Calculated properties

Calculations on Tl4OBr2 [P2_1/m, No. 11] with DFT-r2SCAN yield a ΔEf of -0.82 eV atom⁻¹.